Crystal; Space group; System; Functional; Remark; Most positive stable charge [e]
GaAlSb2; P-4m2; H on Sb's site, an ordered alloy; HSE; "a charge may not be stable; a further charge may be stable"; 2